{"formula": "(1 1 0)-oriented Ba3ZnN2O surface", "sg": "P4/mmm", "case": "thickness t = 5.7 Å", "xc": "HISS", "electron affinity [eV]": 1.16}
{"formula": "(10-10)-oriented KGdTe2 surface", "sg": "R-3m", "case": "thickness t = 7.7 Å", "xc": "r2SCAN", "electron affinity [eV]": 4.02}
{"formula": "(0 1 0)-oriented SnSi8C surface", "sg": "Cm", "case": "thickness t = 3.7 Å", "xc": "PBEsol", "electron affinity [eV]": 4.41}
{"formula": "(11-20)-oriented SrSnS3 surface", "sg": "R-3", "case": "thickness t = 13.6 Å", "xc": "r2SCAN+rVV10", "electron affinity [eV]": 4.38}
{"formula": "(0 0 1)-oriented FrSnTe3 surface", "sg": "P-1", "case": "thickness t = 7.1 Å", "xc": "HSEsol", "electron affinity [eV]": 3.20}
{"formula": "(1 0 0)-oriented BaLaNO surface", "sg": "Pca21", "case": "thickness t = 11.1 Å", "xc": "HISS", "electron affinity [eV]": 0.97}
{"formula": "(10-10)-oriented Rb2LiCrI6 surface", "sg": "P-3m1", "case": "thickness t = 13.6 Å", "xc": "r2SCAN", "electron affinity [eV]": 4.13}
{"formula": "(0 0 1)-oriented In2HfCl2Br4 surface", "sg": "C2/m", "case": "thickness t = 17.9 Å", "xc": "HISS+SOC", "electron affinity [eV]": 3.19}
{"formula": "(0 1 0)-oriented Ca5MnP4 surface", "sg": "Cm", "case": "thickness t = 4.0 Å", "xc": "r2SCAN", "remark": "not the ground state", "electron affinity [eV]": 2.17}
{"formula": "(0 1 0)-oriented honeycomb lithium iridate surface", "case": "thickness t = 8.4 Å", "xc": "r2SCAN+rVV10", "electron affinity [eV]": 5.28}
{"formula": "(11-20)-oriented Ba2AuCuAs2 surface", "sg": "P-6m2", "case": "thickness t = 11.0 Å", "xc": "SG4", "electron affinity [eV]": 3.10}
{"formula": "La2GeI2", "sg": "P-3m1", "case": "two-dimensional (2D) nanosheet, number of layers: 3", "xc": "r2SCAN+D3(BJ)", "electron affinity [eV]": 4.46}
{"formula": "USbAsO6", "sg": "Cm", "case": "two-dimensional (2D) nanosheet, number of layers: 2", "xc": "r2SCAN+D3(BJ)-ATM", "remark": "doubtful", "electron affinity [eV]": 4.31}
{"formula": "Rb2AgRhCl6", "sg": "P-3m1", "case": "(11-20) surface, 10.4 Å film", "xc": "LDA", "electron affinity [eV]": 4.63}
{"formula": "CuBiSeTe", "sg": "R-3m", "case": "sheet, 2 layers", "xc": "rev-vdW-DF2", "electron affinity [eV]": 4.87}
{"formula": "(1 0 0)-oriented ScSeS surface", "sg": "P-1", "case": "thickness t = 7.4 Å", "xc": "HSE06", "electron affinity [eV]": 3.53}
{"formula": "Mo2S2SeTe", "sg": "C2/m", "case": "two-dimensional (2D) nanosheet, number of layers: 2", "xc": "rVV10", "electron affinity [eV]": 4.60}
{"formula": "(11-20)-oriented KClF2 surface", "sg": "R-3m", "case": "thickness t = 6.5 Å", "xc": "LDA", "electron affinity [eV]": 3.17}
{"formula": "BaZrO3", "sg": "R-3c", "case": "(10-10) surface, 6.8 Å film", "xc": "r2SCAN+D3(BJ)", "electron affinity [eV]": 1.24}
{"formula": "Pb4CdS3Se2", "sg": "R3m", "case": "(11-20) surface, 8.3 Å film", "xc": "HSE06", "electron affinity [eV]": 3.04}
{"formula": "CoCl3 (cobalt(III) chloride)", "sg": "R-3", "case": "two-dimensional (2D) nanosheet, number of layers: 3", "xc": "rev-vdW-DF2", "electron affinity [eV]": 5.61}
{"formula": "(10-11)-oriented CsNa2Bi surface", "sg": "P-3m1", "case": "thickness t = 8.9 Å", "xc": "r2SCAN", "electron affinity [eV]": 2.30}
{"formula": "Al2SbBi", "sg": "I-42d", "case": "(110) surface, 4.4 Å film", "xc": "PBEsol", "electron affinity [eV]": 3.69}
{"formula": "(1 0 0)-oriented ordered In0.8Ga0.2As surface", "sg": "I-4", "case": "thickness t = 19.0 Å", "xc": "r2SCAN", "electron affinity [eV]": 3.82}